Calculated properties

* the aqueous reaction H2O + InCl2(SbH2)(H2O) → InCl2(OH)(H2O) + SbH3, undissociated molecules at 1 mol/L in pure water, no explicit solvent: LC-ωPBE-D3(BJ)/SMD//B3LYP-D4 (remark: checked against only a few measurements) Gibbs energy of reaction at 25 °C 59.5 kJ/mol
* the aqueous reaction H2SO4 + Al(OH)2(NHAl(OH)2(H2O))(H2O) → S(O)2(OH)(OAl(OH)2(H2O)) + Al(OH)2(NH2)(H2O), undissociated molecules at 1 mol/L in pure water, no explicit solvent: ωB97M-V/SMD//B3LYP-D4 (remark: checked against only a few measurements) Gibbs energy of reaction at 25 °C -90.0 kJ/mol, electronic energy of reaction -88.3 kJ/mol
* aqueous reaction CH3COOH + In(OH)2(PH2)(H2O) → In(OH)2(OC(O)(CH3))(H2O) + PH3, 1 molar in pure water, molecules treated as undissociated, explicit solvent omitted: DLPNO-CCSD(T)/CBS//B3LYP-D4 plus ωB97M-V/SMD solvation (remark: checked against only a few measurements) Gibbs energy of reaction at 25 °C 1.8 kJ/mol
* aqueous reaction H2O + H8O7Si5 (SMILES O[Si]12O[SiH2]O[SiH](O[SiH2]O1)O[SiH2]O2) → H10O8Si5 (SMILES O[SiH2]O[SiH]1O[SiH2]O[Si](O)(O)O[SiH2]O1), 1 molar in pure water, molecules treated as undissociated, explicit solvent omitted: DLPNO-CCSD(T)/CBS//B3LYP-D4 plus ωB97M-V/SMD solvation (remark: checked against only a few measurements) Gibbs energy of reaction at 25 °C 20.2 kJ/mol
* transformation of HF plus GeF3(OSiH3) into SiH3(OH) plus GeF4 under aqueous conditions, 1 molar in pure water, molecules treated as undissociated, explicit solvent omitted: ωB97M-V/C-PCM//B3LYP-D4 (remark: checked against only a few measurements) Gibbs energy of reaction at 25 °C 3.7 kJ/mol
* reaction in water with HCl and Ta(O)(OH)2(OTa(O)(OH)2) as reactants and Ta(O)Cl(OH)2 and Ta(O)(OH)3 as products, 1 molar in pure water, molecules treated as undissociated, explicit solvent omitted: DLPNO-CCSD(T)/CBS//B3LYP-D4 plus ωB97M-V/SMD solvation (remark: checked against only a few measurements) Gibbs energy of reaction at 25 °C -5.7 kJ/mol
* the aqueous reaction SiH(NH2)3 + H2O → Si(OH)(NH2)3 + H2, undissociated molecules at 1 mol/L in pure water, no explicit solvent: ωB97M-V/SMD//B3LYP-D4 (remark: checked against only a few measurements) Gibbs energy of reaction at 25 °C -89.1 kJ/mol, electronic energy of reaction -78.2 kJ/mol
* reaction H3PO4 + SiBr(SiH3)3 → HBr + Si(SiH3)3(OP(O)(OH)2) in water, 1 molar in pure water, molecules treated as undissociated, explicit solvent omitted: ωB97M-V/SMD//B3LYP-D4 (remark: checked against only a few measurements) Gibbs energy of reaction at 25 °C 26.6 kJ/mol, electronic energy of reaction 22.5 kJ/mol
* reaction in water with HF and Ta(O)(OH)2(OTa(O)(OH)2) as reactants and Ta(O)F(OH)2 and Ta(O)(OH)3 as products, 1 molar in pure water, molecules treated as undissociated, explicit solvent omitted: PBE0-D3(BJ)/SMD//B3LYP-D4 (remark: checked against only a few measurements; the continuum hydrates HF too weakly) Gibbs energy of reaction at 25 °C -24.6 kJ/mol
* the aqueous reaction HF + InCl2(PH2)(H2O) → PH3 + InFCl2(H2O), undissociated molecules at 1 mol/L in pure water, no explicit solvent: ωB97M-V/SMD//B3LYP-D4 (remark: checked against only a few measurements; the continuum hydrates HF too weakly) Gibbs energy of reaction at 25 °C -4.7 kJ/mol, electronic energy of reaction 3.3 kJ/mol
* reaction in water with H2O and Ti(OH)2(OOH)(NHTi(OH)3) as reactants and Ti(OH)3(OOH) and Ti(OH)3(NH2) as products, 1 molar in pure water, molecules treated as undissociated, explicit solvent omitted: ωB97M-V/SMD//B3LYP-D4 (remark: checked against only a few measurements) Gibbs energy of reaction at 25 °C -48.9 kJ/mol, electronic energy of reaction -28.7 kJ/mol
* transformation of H2O2 plus GeH2F(SiH3) into H2O plus GeHF(OH)(SiH3) under aqueous conditions, 1 molar in pure water, molecules treated as undissociated, explicit solvent omitted: r2SCAN-D4/SMD//B3LYP-D4 (remark: checked against only a few measurements) Gibbs energy of reaction at 25 °C -375.8 kJ/mol
* transformation of CH3C(O)OOH plus SiH(OH)(PH2)(SiH3) into CH3COOH plus Si(OH)2(PH2)(SiH3) under aqueous conditions, 1 molar in pure water, molecules treated as undissociated, explicit solvent omitted: PBE0-D3(BJ)/SMD//B3LYP-D4 (remark: checked against only a few measurements) Gibbs energy of reaction at 25 °C -430.6 kJ/mol
* reaction Si(OH)2(CH3)(OSi(OH)3) + H2O → Si(OH)3(CH3) + Si(OH)4 in aqueous solution, 1 molar in pure water, molecules treated as undissociated, explicit solvent omitted: LC-ωPBE-D3(BJ)/SMD//B3LYP-D4 (remark: checked against only a few measurements) Gibbs energy of reaction at 25 °C 5.9 kJ/mol
* reaction HF + In(OH)2(OGa(OH)2(H2O))(H2O) → GaF(OH)2(H2O) + In(OH)3(H2O) in water, 1 molar in pure water, molecules treated as undissociated, explicit solvent omitted: ωB97M-V/SMD//B3LYP-D4 (remark: checked against only a few measurements; the continuum hydrates HF too weakly) Gibbs energy of reaction at 25 °C -8.2 kJ/mol, electronic energy of reaction 22.5 kJ/mol
* the aqueous reaction CH3C(O)OOH + SiH2(OH)(SiH2OH) → CH3COOH + SiH2(OH)(OSiH2OH), undissociated molecules at 1 mol/L in pure water, no explicit solvent: DLPNO-CCSD(T)/CBS//B3LYP-D4 plus ωB97M-V/SMD solvation (remark: checked against only a few measurements) Gibbs energy of reaction at 25 °C -581.5 kJ/mol
* formation of P(O)(OH)2(OSiH(SiH3)2) and H2 from H3PO4 and SiH2(SiH3)2 in water, 1 molar in pure water, molecules treated as undissociated, explicit solvent omitted: ωB97M-V/SMD//B3LYP-D4 (remark: checked against only a few measurements) Gibbs energy of reaction at 25 °C -39.3 kJ/mol, electronic energy of reaction -48.2 kJ/mol
* transformation of H2O2 plus GeH2(OH)(SiH3) into H2O plus GeH2(OOH)(SiH3) under aqueous conditions, 1 molar in pure water, molecules treated as undissociated, explicit solvent omitted: LC-ωPBE-D3(BJ)/SMD//B3LYP-D4 (remark: checked against only a few measurements) Gibbs energy of reaction at 25 °C 8.2 kJ/mol
* transformation of HF plus Ge(SiH3)2(OSiH3)2 into GeF(SiH3)(OSiH3)2 plus SiH4 under aqueous conditions, 1 molar in pure water, molecules treated as undissociated, explicit solvent omitted: ωB97M-V/SMD//B3LYP-D4 (remark: checked against only a few measurements; the continuum hydrates HF too weakly) Gibbs energy of reaction at 25 °C -68.5 kJ/mol, electronic energy of reaction -58.6 kJ/mol
* transformation of H2O2 plus Ga(OH)2(NH2)(H2O) into Ga(OH)2(ONH2)(H2O) plus H2O under aqueous conditions, 1 molar in pure water, molecules treated as undissociated, explicit solvent omitted: ωB97M-V/SMD//B3LYP-D4 (remark: checked against only a few measurements) Gibbs energy of reaction at 25 °C -76.0 kJ/mol, electronic energy of reaction -96.3 kJ/mol
* aqueous reaction [PH(O)2(OCH2CH3)]⁻ + H2O → CH3CH2OH + [PH(O)2(OH)]⁻, 1 molar in pure water, molecules treated as undissociated, explicit solvent omitted: ωB97M-V/C-PCM//B3LYP-D4 (remark: checked against only a few measurements) Gibbs energy of reaction at 25 °C -5.5 kJ/mol
* transformation of H2O2 plus SiH3(GeH3) into H2O plus GeH2(OH)(SiH3) under aqueous conditions, 1 molar in pure water, molecules treated as undissociated, explicit solvent omitted: DLPNO-CCSD(T)/CBS//B3LYP-D4 plus ωB97M-V/SMD solvation (remark: checked against only a few measurements) Gibbs energy of reaction at 25 °C -360.5 kJ/mol
* aqueous reaction H2O + H4O6Si2 (SMILES O[Si]1(O)O[Si](O)(O)O1) → Si(OH)3(OSi(OH)3), 1 molar in pure water, molecules treated as undissociated, explicit solvent omitted: ωB97M-V/SMD//B3LYP-D4 (remark: checked against only a few measurements) Gibbs energy of reaction at 25 °C -75.8 kJ/mol, electronic energy of reaction -105.1 kJ/mol
* transformation of H2O plus InCl2(AsH2)(H2O) into AsH3 plus InCl2(OH)(H2O) under aqueous conditions, 1 molar in pure water, molecules treated as undissociated, explicit solvent omitted: ωB97M-V/C-PCM//B3LYP-D4 (remark: checked against only a few measurements) Gibbs energy of reaction at 25 °C 50.7 kJ/mol
* reaction in water with H2O2 and Si(OH)3(OSi(OH)3) as reactants and Si(OH)3(OOH) and Si(OH)4 as products, 1 molar in pure water, molecules treated as undissociated, explicit solvent omitted: PBE0-D3(BJ)/SMD//B3LYP-D4 (remark: checked against only a few measurements) Gibbs energy of reaction at 25 °C 25.3 kJ/mol
* the aqueous reaction H2O2 + Ga(OH)2(NHGa(OH)2(H2O))(H2O) → Ga(OH)2(OOH)(H2O) + Ga(OH)2(NH2)(H2O), undissociated molecules at 1 mol/L in pure water, no explicit solvent: PBE0-D3(BJ)/SMD//B3LYP-D4 (remark: checked against only a few measurements) Gibbs energy of reaction at 25 °C 5.5 kJ/mol
* transformation of HF plus SiF2(OH)(OSiH3) into SiH3(OH) plus SiF3(OH) under aqueous conditions, 1 molar in pure water, molecules treated as undissociated, explicit solvent omitted: ωB97M-V/C-PCM//B3LYP-D4 (remark: checked against only a few measurements) Gibbs energy of reaction at 25 °C -15.3 kJ/mol
* the aqueous reaction H2O2 + In(OH)2(OGa(OH)2(H2O))(H2O) → Ga(OH)2(OOH)(H2O) + In(OH)3(H2O), undissociated molecules at 1 mol/L in pure water, no explicit solvent: ωB97M-V/SMD//B3LYP-D4 (remark: checked against only a few measurements) Gibbs energy of reaction at 25 °C 43.7 kJ/mol, electronic energy of reaction 71.4 kJ/mol
* transformation of H2O2 plus SiH(OH)2(GeH3) into H2O plus Si(OH)3(GeH3) under aqueous conditions, 1 molar in pure water, molecules treated as undissociated, explicit solvent omitted: ωB97M-V/SMD//B3LYP-D4 (remark: checked against only a few measurements) Gibbs energy of reaction at 25 °C -447.9 kJ/mol, electronic energy of reaction -464.3 kJ/mol
* aqueous reaction H13FSi9 (SMILES F[Si]12[SiH2][SiH]3[SiH2][SiH]([SiH2][SiH]1[SiH2]3)[SiH2]2) + H2O2 → H13FOSi9 (SMILES F[Si]12O[SiH]3[SiH2][SiH]([SiH2][SiH]([SiH2]3)[SiH2]1)[SiH2]2) + H2O, 1 molar in pure water, molecules treated as undissociated, explicit solvent omitted: r2SCAN-D4/SMD//B3LYP-D4 (remark: checked against only a few measurements) Gibbs energy of reaction at 25 °C -497.1 kJ/mol
* transformation of H2O2 plus SiH3(GeH3) into H2O plus SiH3(OGeH3) under aqueous conditions, 1 molar in pure water, molecules treated as undissociated, explicit solvent omitted: PBE0-D3(BJ)/SMD//B3LYP-D4 (remark: checked against only a few measurements) Gibbs energy of reaction at 25 °C -405.8 kJ/mol
* the aqueous reaction SiF2(OH)(CH3) + H2O → CH4 + SiF2(OH)2, undissociated molecules at 1 mol/L in pure water, no explicit solvent: DLPNO-CCSD(T)/CBS//B3LYP-D4 plus ωB97M-V/SMD solvation (remark: checked against only a few measurements) Gibbs energy of reaction at 25 °C -90.8 kJ/mol